1. OH-terminated α-cristobalite SiO₂(101) bearing 4.9 single Si–OH groups per square nanometer, C atom (in C6H18HfN3OZn; bonded to 3 H and N; one of 6 alike) of the adsorbed product of the step Zn-O-H* + Hf(NMe2)4 → Zn-O-Hf(NMe2)3* + HNMe2 (earlier: ZnMe2 binds at O-H and loses Me as CH4, then H2O replaces the grafted group's Me with OH, releasing CH4), coverage 0.61 × 10¹⁴ cm⁻²: PBEsol ΔSCF on r2SCAN+rVV10 geometries (remark: its lab check passed, but had no case like this; the product may have lower forms) C 1s core ionization energy (relative to the vacuum level of the surface with no adsorbate, calibrated using one experimental peak) 291.50 eV